HSE06@PBE predicts that a (110)-oriented surface of sinoite (disilicon dinitride oxide) (18.9 Å thick) has an ionization potential (IP) of 7.67 eV.

HSE06@PBE gives a (10-10)-oriented surface of cadmoselite (cadmium selenide) (3.7 Å thick) an ionization potential (IP) of 6.13 eV. In experiments on CdSe (wurtzite, P63mc), the ionisation energy is 6.5 eV.